Calculated properties

Q: What does LDA give for the (211) surface of PdIn (space group Pm-3m)?
A: The work function is 4.75 eV.